Computed values

crystal; space group; system; theory; result
A15 Nb3Pt; #223; -; LDA; density of states within about 0.4 eV of the Fermi energy 1.066 states/eV per atom
monoclinic Ta9SnPb2; #12; -; r2SCAN; "density of states within about 0.4 eV of the Fermi energy 0.625 states/eV per atom; Voigt–Reuss–Hill shear modulus 50.77 GPa; E_VRH 139.3 GPa; maximum phonon frequency at Γ (simulation cell) 210.9 cm-1; Hill-averaged Poisson ratio 0.372; longitudinal acoustic velocity (polycrystalline average) 3.965 km/s"
tetragonal La6Pb3O2; #139; -; LDA; density of states within about 0.4 eV of the Fermi energy 0.591 states/eV per atom
GaAl5N5P; P3m1; +2% biaxial strain in the (0001) plane; vdW-DF-cx; density of states within about 0.4 eV of the Fermi energy 0.066 states/eV per atom
orthorhombic TaTiPd4Zn2; #65; -; PBEsol+SOC; "density of states within about 0.4 eV of the Fermi energy 0.731 states/eV per atom; highest spin magnetic moment among all atomic sites 0.309 Bohr magnetons; highest atom-resolved orbital moment mL in absolute value 0.009 Bohr magnetons"
rhombohedral ordered Mg0.75Cd0.25Ge2; #166; -; HSE06; density of states within about 0.4 eV of the Fermi energy 0.199 states/eV per atom
Ta2Nb3TiC6; P3m1; -; optB88-vdW; density of states within about 0.4 eV of the Fermi energy 0.342 states/eV per atom
TaWO4; P-421m; -; HSE06; density of states within about 0.4 eV of the Fermi energy 0.284 states/eV per atom
monoclinic Zr2InC; #8; -; r2SCAN; "density of states within about 0.4 eV of the Fermi energy 0.348 states/eV per atom; maximum phonon frequency at Γ (simulation cell) 581.1 cm-1"
monoclinic In5GaP2Bi4; #5; -; PBEsol; "density of states within about 0.4 eV of the Fermi energy 0.118 states/eV per atom; Voigt–Reuss–Hill shear modulus 17.66 GPa; E_VRH 46.70 GPa; Hill-averaged Poisson ratio 0.322; longitudinal acoustic velocity (polycrystalline average) 3.181 km/s; transverse sound velocity vt of the polycrystalline aggregate 1.629 km/s"
Zr4CuPdAs6; I-42m; -; PBEsol; "density of states within about 0.4 eV of the Fermi energy 0.428 states/eV per atom; Voigt–Reuss–Hill shear modulus 48.67 GPa; E_VRH 129.6 GPa; maximum phonon frequency at Γ (simulation cell) 246.2 cm-1; Hill-averaged Poisson ratio 0.332; longitudinal acoustic velocity (polycrystalline average) 5.069 km/s"
V2MoRuN2; C2; -; optPBE-vdW; density of states within about 0.4 eV of the Fermi energy 0.699 states/eV per atom
trigonal ZrTi4HfN6; #156; -; PBEsol; "density of states within about 0.4 eV of the Fermi energy 0.375 states/eV per atom; Voigt–Reuss–Hill shear modulus 184.5 GPa; E_VRH 455.1 GPa; C11 511.1 GPa; C12 142.7 GPa; C13 190.5 GPa"
hexagonal AlB2; #191; -; HSEsol; density of states within about 0.4 eV of the Fermi energy 0.110 states/eV per atom
NbV3Au4; I4/mmm; -; PBEsol+SOC; density of states within about 0.4 eV of the Fermi energy 1.262 states/eV per atom
Sn2STe3; P-3m1; on the lattice of Mo2STe3; r2SCAN; density of states within about 0.4 eV of the Fermi energy 0.563 states/eV per atom
TaTiHf4Si4; P4/m; -; HSE06; "density of states within about 0.4 eV of the Fermi energy 0.457 states/eV per atom; maximum phonon frequency at Γ (simulation cell) 445.7 cm-1"
trigonal TiMo3S4Te4; #156; -; LDA; density of states within about 0.4 eV of the Fermi energy 0.321 states/eV per atom
tetragonal Y3Ru2Au; #123; -; r2SCAN; density of states within about 0.4 eV of the Fermi energy 0.467 states/eV per atom
monoclinic NbVAu2Al2; #12; -; BEEF-vdW; "density of states within about 0.4 eV of the Fermi energy 0.772 states/eV per atom; spin polarization near EF 15.98 %; highest spin magnetic moment among all atomic sites 1.868 Bohr magnetons"
orthorhombic ordered MgAl1.5In1.5; #21; -; HSE12; "density of states within about 0.4 eV of the Fermi energy 0.326 states/eV per atom; maximum phonon frequency at Γ (simulation cell) 236.4 cm-1; energy relative to the composition-weighted average of MgIn3 and MgAl3 in their I4/mmm forms 65.96 meV/atom"
hexagonal close-packed Re; -; -; LDA; density of states within about 0.4 eV of the Fermi energy 0.842 states/eV per atom
tetragonal Cs2PbClI5; #107; -; PBEsol; "density of states within about 0.4 eV of the Fermi energy 0.568 states/eV per atom; maximum phonon frequency at Γ (simulation cell) 212.3 cm-1"
rhombohedral RuW2N3; #155; -; PBEsol; density of states within about 0.4 eV of the Fermi energy 0.511 states/eV per atom